a-SiO2 with a surface OH coverage of 4.1 per nm², H2O adsorbed on a full inhibitor layer of pivalic acid (bound by tBuCOOH + OH* → C5H9O2* + H2O; 2.8 per nm²), 1.45 nm² cell
functional: transition-state theory on rev-vdW-DF2//r²SCAN+rVV10
remark: r2SCAN+rVV10 missed its lab check on layers' densities and losses; one patch of a glass that a learned potential made; the slab has a lower form
Ea(molecular desorption, 250 °C) in the Arrhenius rate law: 0.35 eV
log10 of the molecular desorption rate constant in s⁻¹ at 150 °C: 10.4
log10 of the molecular desorption rate constant in s⁻¹ at 250 °C: 11.2
log10 of the molecular desorption rate constant in s⁻¹ at 350 °C: 11.7
log10 of the molecular desorption rate constant in s⁻¹ at 450 °C: 12.1

amorphous Si3N4, surface groups: 4.3 NH2/nm² + 4.3 NH/nm², tricarbonyl(trimethylenemethane)ruthenium adsorbed on a full inhibitor layer of methanesulfonic acid (bound by MeSO3H + NH2* → CH3SO3* + NH3; 3.4 per nm²), 1.16 nm² cell
functional: transition-state theory on r²SCAN+rVV10
remark: not checked against measurements; one patch of a glass that a learned potential made; the slab has a lower form; with estimated vibrations
Ea(molecular desorption, 250 °C) in the Arrhenius rate law: 0.56 eV
log10 of the pre-exponential factor for molecular desorption in s⁻¹ at 250 °C: 17.6
log10 of the molecular desorption rate constant in s⁻¹ at 150 °C: 10.8
log10 of the molecular desorption rate constant in s⁻¹ at 250 °C: 12.1
log10 of the molecular desorption rate constant in s⁻¹ at 350 °C: 13.0

Al2O3 (amorphous, bare surface), aniline adsorbed, 1.11 nm² cell
functional: transition-state theory on ωB97M-V//r²SCAN+rVV10
remark: not checked against measurements; one patch of a glass that a learned potential made
Ea(molecular desorption, 250 °C) in the Arrhenius rate law: 1.74 eV
log10 of the molecular desorption rate constant in s⁻¹ at 150 °C: -2.8
log10 of the molecular desorption rate constant in s⁻¹ at 250 °C: 1.2
log10 of the molecular desorption rate constant in s⁻¹ at 350 °C: 3.9
log10 of the molecular desorption rate constant in s⁻¹ at 450 °C: 5.8

clean tungsten (110) surface, dicarbonyl(methylcyclopentadienyl)(nitrosyl)molybdenum adsorbed on a full inhibitor layer of bis(dimethylamino)dimethylsilane (bound by SiMe2(NMe2)2 → SiC4H12N* + C2H6N*; 1.3 per nm²), less one molecule per cell,, 1.48 nm² cell
functional: transition-state theory on r²SCAN+rVV10
remark: not checked against measurements; with estimated vibrations
Ea(molecular desorption, 250 °C) in the Arrhenius rate law: 4.88 eV
log10 of the pre-exponential factor for molecular desorption in s⁻¹ at 250 °C: 22.1
log10 of the molecular desorption rate constant in s⁻¹ at 150 °C: -36.0
log10 of the molecular desorption rate constant in s⁻¹ at 250 °C: -24.9
log10 of the molecular desorption rate constant in s⁻¹ at 350 °C: -17.4

clean ruthenium (0001) surface, tetrakis(ethylmethylamido)hafnium adsorbed on a full inhibitor layer of trimethoxy(propyl)silane (bound by Si(nPr)(OMe)3 → SiC6H15O3* + ½ H2; 1.9 per nm²), less one molecule per cell,, 1.57 nm² cell
functional: transition-state theory on r²SCAN+rVV10
remark: not checked against measurements; the inhibitors move aside, over an unknown barrier; with estimated vibrations
Ea(molecular desorption, 250 °C) in the Arrhenius rate law: 2.42 eV
log10 of the pre-exponential factor for molecular desorption in s⁻¹ at 250 °C: 23.8
log10 of the molecular desorption rate constant in s⁻¹ at 150 °C: -5.0
log10 of the molecular desorption rate constant in s⁻¹ at 250 °C: 0.5
log10 of the molecular desorption rate constant in s⁻¹ at 350 °C: 4.2

clean TiN (100) facet, RuO4 adsorbed, 1.16 nm² cell
functional: transition-state theory on optB88-vdW//r²SCAN+rVV10
remark: not checked against measurements; the adsorbed molecule has a nearly broken bond
Ea(molecular desorption, 250 °C) in the Arrhenius rate law: 7.64 eV
log10 of the molecular desorption rate constant in s⁻¹ at 150 °C: -73.5
log10 of the molecular desorption rate constant in s⁻¹ at 250 °C: -56.1
log10 of the molecular desorption rate constant in s⁻¹ at 350 °C: -44.3
log10 of the molecular desorption rate constant in s⁻¹ at 450 °C: -35.8

bare Mo(110), MoOCl4 adsorbed on a full inhibitor layer of 3-hexyne (bound by hexyne → C6H9* + ½ H2; 3.3 per nm²), less one molecule per cell,, 1.54 nm² cell
functional: transition-state theory on optB88-vdW//r²SCAN+rVV10
remark: not checked against measurements; with estimated vibrations
Ea(molecular desorption, 400 °C) in the Arrhenius rate law: 4.19 eV
log10 of the molecular desorption rate constant in s⁻¹ at 250 °C: -22.8
log10 of the molecular desorption rate constant in s⁻¹ at 400 °C: -13.8
log10 of the molecular desorption rate constant in s⁻¹ at 550 °C: -8.1

a-TiO2 with a surface OH coverage of 4.1 per nm², MoCl5 adsorbed, 1.46 nm² cell
functional: transition-state theory on rev-vdW-DF2//r²SCAN+rVV10
remark: not checked against measurements; includes a surface proton's move; one patch of a glass that a learned potential made
Ea(molecular desorption, 250 °C) in the Arrhenius rate law: 1.09 eV
log10 of the molecular desorption rate constant in s⁻¹ at 150 °C: 5.3
log10 of the molecular desorption rate constant in s⁻¹ at 250 °C: 7.8
log10 of the molecular desorption rate constant in s⁻¹ at 350 °C: 9.5
log10 of the molecular desorption rate constant in s⁻¹ at 450 °C: 10.6

a-HfO2 with a surface OH coverage of 6.7 per nm², methoxo(methyl)bis(methylcyclopentadienyl)hafnium adsorbed on a full inhibitor layer of butanethiol (bound by BuSH + OH* → C4H9S* + H2O; 3.3 per nm²), 1.19 nm² cell
functional: transition-state theory on HSE06-D3(BJ)//r²SCAN+rVV10
remark: not checked against measurements; one patch of a glass that a learned potential made; with estimated vibrations
Ea(molecular desorption, 250 °C) in the Arrhenius rate law: 0.97 eV
log10 of the molecular desorption rate constant in s⁻¹ at 150 °C: 7.1
log10 of the molecular desorption rate constant in s⁻¹ at 250 °C: 9.4
log10 of the molecular desorption rate constant in s⁻¹ at 350 °C: 10.9

Co native oxide surface model: wurtzite CoO(0001), 5.7 OH/nm², all bridging, bis(ethylcyclopentadienyl)ruthenium adsorbed on a full inhibitor layer of aniline (bound by aniline + OH* → C6H6N* + H2O; 3.6 per nm²), 1.40 nm² cell
functional: transition-state theory on optB88-vdW//r²SCAN+rVV10
remark: not checked against measurements; this method nearly closes the oxide's gap; with estimated vibrations
Ea(molecular desorption, 250 °C) in the Arrhenius rate law: 0.85 eV
log10 of the molecular desorption rate constant in s⁻¹ at 150 °C: 8.1
log10 of the molecular desorption rate constant in s⁻¹ at 250 °C: 10.0
log10 of the molecular desorption rate constant in s⁻¹ at 350 °C: 11.3